DFT results

InGaZnO4 in the amorphous phase, H atom (neighbours Zn at 1.65 Å (which has 4 O), Zn at 2.11 Å (3 O), In at 2.25 Å (3 O); nearest O at 2.65 and 2.71 Å) at an O vacancy holding one H (charge 0; as H on metal; the missing O was bonded to 1 In and 3 Zn; nearest metals In at 1.6 Å, Zn at 2.2 Å, Zn at 2.3 Å, Zn at 3.0 Å and In at 3.2 Å) / LAK on r2SCAN geometries (remark: a learned potential made the glass; it may ionize in a larger cell; this form is never the stable one in HSE06) / s-projected atomic spin population (PAW sphere): 0.036 electrons
amorphous indium-zinc oxide (2:1 In:Zn), In atom (neighbours O at 2.05, 2.12, 2.18, 2.29, 2.31 and 2.54 Å; nearest metal In at 3.23 Å; 4.47 Å from the defect) at an O vacancy (charge +1; the missing O was bonded to 4 In; nearest metals In at 1.7 Å, In at 2.4 Å, In at 2.5 Å, In at 2.8 Å and Zn at 3.6 Å) / r2SCAN (remark: a learned potential made the glass; it may ionize in a larger cell; this form is never the stable one in HSE06) / s-projected atomic spin population (PAW sphere): 0.002 electrons / n_p↑ − n_p↓ within the atomic PAW sphere: 0.000 electrons / d contribution to the atomic spin moment inside the PAW sphere: 0.001 electrons
amorphous gallium-zinc oxide (1:1 Ga:Zn), O atom (neighbours Ga at 1.81 Å (which has 4 O), Ga at 1.82 Å (3 O), Zn at 2.00 Å (5 O); 3.13 Å from the defect) at an O vacancy (charge +1; the missing O was bonded to 2 Ga and 1 Zn; nearest metals Ga at 1.9 Å, Zn at 2.2 Å, Ga at 2.9 Å, Ga at 3.0 Å and Ga at 3.6 Å) / HSE06 on r2SCAN geometries (remark: a learned potential made the glass; this form is never the stable one in HSE06) / s-projected atomic spin population (PAW sphere): 0.005 electrons / n_p↑ − n_p↓ within the atomic PAW sphere: 0.085 electrons
amorphous In-Ga-Zn oxide (In:Ga:Zn = 1:3:6), Ga atom (neighbours O at 1.78, 1.80 and 1.86 Å; nearest metal Zn at 2.88 Å; 1.83 Å from the defect) at an O vacancy (charge +1; the missing O was bonded to 1 Ga and 3 Zn; nearest metals Ga at 1.8 Å, Zn at 1.9 Å, Zn at 2.1 Å, Zn at 2.6 Å and Ga at 3.1 Å) / r2SCAN (remark: a learned potential made the glass; this form is never the stable one in HSE06) / s-projected atomic spin population (PAW sphere): 0.030 electrons / n_p↑ − n_p↓ within the atomic PAW sphere: 0.049 electrons / d contribution to the atomic spin moment inside the PAW sphere: 0.021 electrons
amorphous indium gallium zinc oxide with an atomic ratio of In:Ga:Zn = 1:1:2, In atom (neighbours O at 2.09, 2.12, 2.14, 2.16 and 2.37 Å; nearest metal Ga at 3.08 Å; 4.77 Å from the defect) at an O vacancy holding one H (charge 0; as H on metal; the missing O was bonded to 1 In and 2 Zn; nearest metals In at 1.6 Å, Zn at 2.2 Å, Zn at 2.4 Å, Zn at 3.1 Å and Ga at 3.4 Å) / r2SCAN (remark: a learned potential made the glass; it may ionize in a larger cell; this form is never the stable one in HSE06) / s-projected atomic spin population (PAW sphere): 0.010 electrons / n_p↑ − n_p↓ within the atomic PAW sphere: 0.004 electrons / d contribution to the atomic spin moment inside the PAW sphere: 0.001 electrons
amorphous In-Ga-Zn oxide (In:Ga:Zn = 1:3:2), H atom (neighbours Zn at 1.85 Å (which has 4 O); nearest O at 2.33 and 2.50 Å) with the most spin in its sphere at interstitial H (charge 0; as H on metal; nearest metals Zn at 1.9 Å, Zn at 2.5 Å, Ga at 2.5 Å, Zn at 2.7 Å and Ga at 3.0 Å) / HSE06 on r2SCAN geometries (remark: a learned potential made the glass; the structure isn't a minimum in HSE06; this form is never the stable one in HSE06) / s-projected atomic spin population (PAW sphere): 0.300 electrons
amorphous indium-gallium oxide (1:2 In:Ga), Ga atom (neighbours O at 1.82, 1.86 and 1.95 Å; H at 1.58 Å; nearest metal Ga at 2.91 Å; 1.58 Å from the defect) at an O vacancy holding one H (charge 0; as H on metal; the missing O was bonded to 2 Ga; nearest metals Ga at 1.6 Å, Ga at 1.9 Å, Ga at 2.6 Å, In at 3.2 Å and Ga at 3.5 Å) / HSE06 on r2SCAN geometries (remark: a learned potential made the glass; it may ionize in a larger cell; this form is never the stable one in HSE06) / s-projected atomic spin population (PAW sphere): -0.008 electrons / n_p↑ − n_p↓ within the atomic PAW sphere: 0.009 electrons / d contribution to the atomic spin moment inside the PAW sphere: 0.017 electrons
amorphous indium gallium zinc oxide with an atomic ratio of In:Ga:Zn = 2:3:1, O atom (neighbours Ga at 1.85 Å (which has 5 O), Zn at 2.11 Å (4 O), In at 2.14 Å (4 O), Zn at 2.16 Å (4 O); 3.32 Å from the defect) at an O vacancy (charge +1; the missing O was bonded to 1 In, 1 Ga and 1 Zn; nearest metals In at 1.9 Å, Zn at 2.3 Å, Ga at 2.6 Å, In at 3.0 Å and In at 3.2 Å) / LAK on r2SCAN geometries (remark: a learned potential made the glass; this form is never the stable one in HSE06) / s-projected atomic spin population (PAW sphere): 0.004 electrons / n_p↑ − n_p↓ within the atomic PAW sphere: 0.047 electrons